Hf2Co3Al in #194 was studied in SevenNet-l3i5 (machine-learned potential), where its lowest optical phonon frequency at Γ (imaginary shown as negative) equals 45.61 1/cm. Within DFT (PBEsol), the (11-20) facet of Ca2AsI in #166 (4.3 Å film) is found to have an E_vac − E_CBM of 2.47 eV.